Crystal & System & Functional & Remark & Frequency below which phonons carry 50% of the heat [THz] & MFP below which phonons contribute 50% of the lattice thermal conductivity [nm] \\
\hline
ZnSe & B replacing Se (BSe), charge state -1, 2 unpaired electrons, free-carrier scattering neglected, defect concentration 1 × 10²⁰ cm⁻³, T = 300 K, RTA & HSE06 (partly with r²SCAN force constants) + T-matrix and Boltzmann transport & the same calculation in r2SCAN missed its lab check on dopants that give free carriers; the defect's scattering is probably a little low; leaves out scattering by the defect's spin or reorientation; from a small supercell, whose images affect the defect strongly & 1.2 & 130 \\